Crystal  Case  Method  Bond length N-H [Å]  Shortest bond length N-Si [Å]  Longest bond length N-Si [Å]
β-Si3N4(0001) with 6.0 F and 6.0 NH per nm²  surface N atom (bonded to H and 2 Si; 1.3 Å below the surface's top heavy atom; one of 9 alike)  r2SCAN+rVV10  1.01  1.69  1.71